Computed values

| crystal | space group | theory | result |
|---|---|---|---|
| CaBaPBr | R-3m | HSE | computed band gap 2.9 eV |
| Ba2SrRuSe6 | I4/m | SevenNet-l3i5 (machine-learned potential) | energy of formation -1.1 eV/atom |